crystal & symmetry & system & theory & result \\
\hline
Sc6Ti3C8 & P-31m & - & r²SCAN & volume 12.6 Å³ per atom \\
Be2SiS2Br4 & Ibam & Al on Si's site & the study of a defect (r²SCAN+rVV10, against HSE06's band edges, with one trapped carrier's self-interaction removed) & defect's formation energy in mid-gap, under the growth that favours it 0.79 eV \\